Simulation summary

compound	symmetry	system	theory	remark	result	experimental value
Hf2S	P-3m1	-	DFT (PBEsol)	-	density of states within about 0.4 eV of the Fermi level 0.335 states/eV per atom; highest zone-centre vibration of the computed cell 360.4 cm⁻¹	-
RbKN2F	C2/m	-	optPBE-vdW	-	density of states within about 0.4 eV of the Fermi level 0.435 states/eV per atom; energy of mixing from K2N2F and Rb2N2F in the C2/m structure 5.33 meV/atom	-
Ce3Ni2O6	I4/mmm	-	HSE06 hybrid DFT	-	density of states within about 0.4 eV of the Fermi level 0.197 states/eV per atom; spin polarisation near the Fermi level 98.82 %; largest spin moment on one atom 0.839 μB	-
La2Ag4ZnIn3	Amm2	-	r2SCAN meta-GGA	-	density of states within about 0.4 eV of the Fermi level 0.631 states/eV per atom; shear modulus (Hill average) 16.67 GPa; Young's modulus (Hill average) 46.42 GPa; highest zone-centre vibration of the computed cell 218.8 cm⁻¹; Poisson's ratio (Hill average) 0.392; longitudinal speed of sound in a polycrystal 3.460 km/s	-
Ta6C5	C2/m	(001)-plane biaxial strain: -2%	BEEF-vdW	-	density of states within about 0.4 eV of the Fermi level 0.324 states/eV per atom; energy relative to the unstrained cell 15.96 meV/atom; mean in-plane stress, positive in tension -10.80 GPa	-
Ge2SSe3	P-1	-	rev-vdW-DF2	-	density of states within about 0.4 eV of the Fermi level 0.467 states/eV per atom	-
IrRhPt10	I4/mmm	(001)-plane biaxial strain: +3%, cell clamped out of plane	mBEEF	-	density of states within about 0.4 eV of the Fermi level 1.531 states/eV per atom	-
NbSi2C3	P6_3mc	-	r2SCAN+SOC	-	density of states within about 0.4 eV of the Fermi level 0.307 states/eV per atom	-
Co3CuAl2	P4mm	-	BEEF-vdW	-	density of states within about 0.4 eV of the Fermi level 0.850 states/eV per atom; spin polarisation near the Fermi level -36.22 %; largest spin moment on one atom 1.436 μB	-
LaIn2Al2	I4/mmm	-	DFT-LDA	-	density of states within about 0.4 eV of the Fermi level 0.454 states/eV per atom	-
SrCaY2Au4Zn4	C2/m	-	vdW-DF-cx	doubtful: the average over energy may be far from the value at the Fermi level itself, and can even change the other way	density of states within about 0.4 eV of the Fermi level 0.613 states/eV per atom	-
Sr2CaPt3Si6	C2/m	-	HSE06 hybrid DFT	-	density of states within about 0.4 eV of the Fermi level 0.239 states/eV per atom	-
Hf2SSeTe2	P3m1	-	r2SCAN+D3(BJ)	-	density of states within about 0.4 eV of the Fermi level 0.212 states/eV per atom	-
NbTaV	Imma	-	HSE06 hybrid DFT	-	density of states within about 0.4 eV of the Fermi level 0.910 states/eV per atom; highest zone-centre vibration of the computed cell 316.2 cm⁻¹; energy of mixing from NbV2 and NbTa2 in the Fd-3m structure 5.845 meV/atom	-
Zr2Se3Te	P-6m2	cell parameters taken from Nb2Se3Te	rMS-RPBEl	-	density of states within about 0.4 eV of the Fermi level 0.520 states/eV per atom	-
PtPdCo2Ni2	Imm2	-	AM05	-	density of states within about 0.4 eV of the Fermi level 1.422 states/eV per atom; spin polarisation near the Fermi level -71.01 %; largest spin moment on one atom 1.821 μB	-
Co2Pt8ZnCd	I4/mmm	5 GPa	MVS	-	density of states within about 0.4 eV of the Fermi level 0.631 states/eV per atom; spin polarisation near the Fermi level -47.02 %; largest spin moment on one atom 2.242 μB	-
Sn3PbGe4Si4	P1	-	WC	-	density of states within about 0.4 eV of the Fermi level 0.079 states/eV per atom	-
Hf3Te2	I4/mmm	-	HSE06+D3(BJ)	-	density of states within about 0.4 eV of the Fermi level 0.350 states/eV per atom	-
CrPt2Pd	P4/mmm	-	HSE03	-	density of states within about 0.4 eV of the Fermi level 0.793 states/eV per atom; spin polarisation near the Fermi level 44.70 %; largest spin moment on one atom 3.551 μB	-
ZrSSe	Pmn21	on the lattice of TiSSe	r2SCAN+rVV10	-	density of states within about 0.4 eV of the Fermi level 0.130 states/eV per atom	-
Hf8Rh2AgAu	I4/mmm	-3% biaxial strain in the (110) plane, other dimensions held	HSE06 hybrid DFT	-	density of states within about 0.4 eV of the Fermi level 0.423 states/eV per atom; energy relative to the unstrained cell 37.62 meV/atom; mean in-plane stress, positive in tension -10.73 GPa	-
Ti2WMoS2Se6	Pmm2	(010)-plane biaxial strain: -1%	v2-sregTM	-	density of states within about 0.4 eV of the Fermi level 0.532 states/eV per atom	-
Hf2TiZr6Ag3	Cmmm	(001)-plane biaxial strain: +3%, cell clamped out of plane	MS-PBEl	-	density of states within about 0.4 eV of the Fermi level 0.930 states/eV per atom	-
K4Cu3Ag	Pmm2	-	r2SCAN+SOC	-	density of states within about 0.4 eV of the Fermi level 0.362 states/eV per atom	-
NiCu2Ag2	Cm	-	WC	-	density of states within about 0.4 eV of the Fermi level 0.564 states/eV per atom; energy of mixing from NiCu4 and NiAg4 in the I4/m structure 84.29 meV/atom	-
MnAu4	C2/m	-	DFT (PBEsol)	not the ground state	density of states within about 0.4 eV of the Fermi level 0.389 states/eV per atom; highest zone-centre vibration of the computed cell 173.0 cm⁻¹; largest spin moment on one atom 4.046 μB	MnAu4 (I4/m): ordered moment = 4.15 μB (for Mn)
ZrNb3Pd4Ga4	Cm	-	r2SCAN meta-GGA	-	density of states within about 0.4 eV of the Fermi level 0.405 states/eV per atom; highest zone-centre vibration of the computed cell 263.9 cm⁻¹; energy of mixing from NbPdGa and ZrPdGa in the I4mm structure 1.906 meV/atom	-
Ga3NSbAs	Cc	-	vdW-DF3-opt1	-	density of states within about 0.4 eV of the Fermi level 0.096 states/eV per atom	-
Fe2Ga2Ge	C2/m	-	r2SCAN meta-GGA	not the ground state	density of states within about 0.4 eV of the Fermi level 0.536 states/eV per atom; spin polarisation near the Fermi level -37.31 %; largest spin moment on one atom 2.365 μB	-
Ta2Sn2S7Se	P3m1	-	LDA (VWN)	-	density of states within about 0.4 eV of the Fermi level 0.321 states/eV per atom	-
Mg4P6Sb12S	I-43m	-	MS1	-	density of states within about 0.4 eV of the Fermi level 0.366 states/eV per atom	-